First-principles data

Compound, Space group, Case, Method, Result
TaSi2C3, No. 156, -, TM, electronic DOS in a window of about ±0.2 eV centered on the Fermi energy 0.393 states/eV per atom
AlNaCs2Br6, No. 225, -, TM, average volume per atom 31.2 A^3/atom
RbCsHCl, No. 160, "(0001) biaxial strain, ε = +1.6%", G0W0+BSE, binding energy of the lowest Q = 0 exciton 1.272 eV; lowest optically allowed excitonic transition energy 4.483 eV; n_BSE(589 nm) 1.707
Li2Na2Cs4TeSe3, No. 42, at a pressure of 6 GPa, r²SCAN, average volume per atom 27.4 A^3/atom
SnMg3Te4, No. 121, -, r²SCAN, calculated density 3.980 g/cm3; average nearest-neighbor distance ⟨d_NN⟩ 2.839 angstrom; unit-cell edge length a 6.658 angstrom; cell parameter along the c axis 13.21 angstrom; average distance from the Mg site to its 4 nearest neighbors 2.810 angstrom
Ga2Al2BN5, Imm2, -, TASK, harmonic average of the effective mass of holes over crystal directions 0.704 m0
Sn6O, No. 162, -, GFN1-xTB (tight binding), lowest zone-center optical phonon frequency (negative if imaginary) -76.29 1/cm
Cu2CdSnSSe3, Cm, -, r²SCAN, ΔE_f -0.47 eV atom⁻¹